Compound & Space group & Case & Theory & Result \\
\hline
orthorhombic LaZnAl & Pnma, orthorhombic & - & r2SCAN+SOC & density of states within about 0.4 eV of the Fermi level 0.499 states/eV per atom \\
Ti2ZnN MAX phase & - & Cr_Zn defect, 1/8 substitution & r2SCAN & density of states within about 0.4 eV of the Fermi level 0.530 states/eV per atom; spin polarisation near the Fermi level 4.66 %; net spin moment of the cell 3.116 μB; largest spin moment on one atom 3.517 μB \\
orthorhombic CoPdNi6 & Cmmm, orthorhombic & Au_Ni defect (site 3 of 3), 1/24 substitution & SOGGA & density of states within about 0.4 eV of the Fermi level 1.429 states/eV per atom; spin polarisation near the Fermi level -67.68 %; net spin moment of the cell 23.17 μB; largest spin moment on one atom 1.848 μB \\
trigonal ZrTaSe4 & P-3m1, trigonal & S_Se defect (next to 3 Ta), 1/16 substitution & HSE06+D3(BJ) & density of states within about 0.4 eV of the Fermi level 0.284 states/eV per atom \\
Ag3BiTe4 & Pmn21 & - & MS-B86bl & density of states within about 0.4 eV of the Fermi level 0.599 states/eV per atom \\
cubic Ti3Zn2N & P4132, cubic & neutral H_i defect, 24-atom simulation cell & TPSS & density of states within about 0.4 eV of the Fermi level 0.850 states/eV per atom \\
orthorhombic Zr2Ru3PdSi3 & Amm2, orthorhombic & neutral v_Ru defect (site 2 of 2), 36-atom simulation cell & r2SCAN+SOC & density of states within about 0.4 eV of the Fermi level 0.489 states/eV per atom \\
monoclinic Ti11Sb5 & C2, monoclinic & - & HSE06 & density of states within about 0.4 eV of the Fermi level 0.635 states/eV per atom \\